Calculated properties

crystal & system & functional & work function [eV] \\
\hline
pyrite iridium dioxide (001) & 7.3 Å thick & revPBE & 5.32 \\